Computed values

## a free-standing (010) film of 4 cation layers cut from polar orthorhombic (Pca21) ZrO2, polar axis c, with 2 H2O taken up on each face per 27 Å² cell
r²SCAN+rVV10 results
remark: not checked against measurements; it may have no barrier to the lower form; only metastable
energy above the monoclinic bulk (space group P21/c), with H2O referenced to the free molecule at 0 K: -19.2 meV per cation
relative energy (vs. this slab's lowest-energy structure found): 7 meV per cation

## freestanding Hf0.5Zr0.5O2 membrane with (-101) faces and 8 cation layers, derived from the monoclinic P21/c polymorph, Hf and Zr on alternating planes, each surface covered with 1 H2O per 35 Å² cell
one-shot HSE06 on r²SCAN+rVV10 orbitals and geometries results
remark: not checked against measurements
energy above the monoclinic bulk (space group P21/c), with H2O referenced to the free molecule at 0 K: 167.1 meV per cation